First-principles data

monoclinic GeSi2O6 (space group C2), under uniaxial strain of -3% in the [100] direction
functional: DFT (PBE)
remark: doubtful
hole mass (harmonic mean over directions): 4.359 m_e

CaCrO4 (space group I41/amd), -0.75% biaxial strain in the (001) plane
functional: DFT (PBE)
hole mass (harmonic mean over directions): 4.774 m_e
energy relative to the unstrained cell: 0.816 meV/atom
mean in-plane stress, positive in tension: -0.949 GPa

orthorhombic lanthanum yttrium scandium oxide La2YScO6 (space group Amm2)
functional: revPBE
remark: doubtful
hole mass (harmonic mean over directions): 1.305 m_e

orthorhombic barium strontium zirconium oxide BaSrZr2O6 (space group Amm2), under uniaxial strain of -1.5% in the [010] direction
functional: DFT (PBEsol)
remark: doubtful
hole mass (harmonic mean over directions): 1.295 m_e

Ba2BiTaO6 (space group R-3)
functional: r2SCAN meta-GGA
remark: doubtful
hole mass (harmonic mean over directions): 0.407 m_e

monoclinic In2HfGeO7 (space group Cm)
functional: DFT (PBEsol)
remark: doubtful
hole mass (harmonic mean over directions): 2.165 m_e

Pb2ScTaO6 (space group P4/mmm), at 4 GPa
functional: DFT (PBE)
remark: doubtful
hole mass (harmonic mean over directions): 0.499 m_e

monoclinic tantalum vanadium oxide TaVO5 (space group Pm), P = 5 GPa
functional: DFT (PBE)
hole mass (harmonic mean over directions): 1.803 m_e

Ti2SnSiO8 (space group Pmmm)
functional: GLLB-SC
hole mass (harmonic mean over directions): 3.276 m_e

orthorhombic B2NP (space group Cmm2), P = 1.5 GPa
functional: PBE+D3(BJ)
remark: doubtful: the gap is so narrow that the bands may be inverted
hole mass (harmonic mean over directions): 0.430 m_e

monoclinic ordered Ge0.25Si0.75O2 (space group C2/m), (100) biaxial strain, ε = +0.5%
functional: DFT (PBE)
hole mass (harmonic mean over directions): 1.305 m_e
energy relative to the unstrained cell: 0.583 meV/atom
mean in-plane stress, positive in tension: 2.573 GPa

tetragonal tungsten selenide WSe3 (space group P4/ncc), (001) biaxial strain, ε∥ = -1.5%, ε⊥ = 0
functional: r2SCAN+D3(BJ)
hole mass (harmonic mean over directions): 1.520 m_e
energy relative to the unstrained cell: 7.006 meV/atom
mean in-plane stress, positive in tension: -2.609 GPa

orthorhombic manganese nickel fluoride MnNiF4 (space group Cmmm)
functional: LDA+U
remark: not the ground state; doubtful
hole mass (harmonic mean over directions): 1.990 m_e

rhombohedral ordered NaCl0.8Br0.2 (space group R-3m), (0001) biaxial strain, ε = -1.2%
functional: DFT (PBEsol)
hole mass (harmonic mean over directions): 1.114 m_e
energy relative to the unstrained cell: 1.244 meV/atom
mean in-plane stress, positive in tension: -0.536 GPa

orthorhombic strontium hafnium lead oxide Sr2HfPbO6 (space group Amm2)
functional: DFT-LDA
hole mass (harmonic mean over directions): 1.024 m_e

GeSnO4 (space group P-6m2)
functional: r2SCAN meta-GGA
remark: doubtful
hole mass (harmonic mean over directions): 5.023 m_e

YSc2Al2N5 (space group R-3m)
functional: RPBE
hole mass (harmonic mean over directions): 0.446 m_e

jadeite (NaAlSi2O6) (space group C2/c), (001) biaxial strain, ε = +0.75%
functional: r2SCAN meta-GGA
hole mass (harmonic mean over directions): 2.548 m_e
energy relative to the unstrained cell: 0.914 meV/atom
mean in-plane stress, positive in tension: 2.039 GPa

platinum palladium sulfide PtPdS4, free-standing 2D crystal, biaxial strain ε∥ = -3%
functional: rev-vdW-DF2
remark: doubtful
hole mass (harmonic mean over directions): 2.145 m_e

monoclinic TiSi3O8 (space group C2/m)
functional: r2SCAN meta-GGA
hole mass (harmonic mean over directions): 1.444 m_e

rock-salt ZnO
functional: WC
remark: doubtful
hole mass (harmonic mean over directions): 0.761 m_e
experiment: ZnO (wurtzite, P63mc): hole mass 0.59 m_e

orthorhombic tantalum vanadium oxide Ta3VO10 (space group Amm2)
functional: DFT (PBEsol)
remark: doubtful
hole mass (harmonic mean over directions): 4.298 m_e

orthorhombic ScSbO4 (space group Cmmm), sheared by +5.4% between the [001] and [010] axes
functional: mBJ
remark: doubtful: the differences between the cells may be largely numerical noise or rounding
hole mass (harmonic mean over directions): 2.269 m_e

trigonal SiH (space group P-3m1), (0001) biaxial strain, ε = -2%
functional: rev-vdW-DF2
remark: doubtful
hole mass (harmonic mean over directions): 0.292 m_e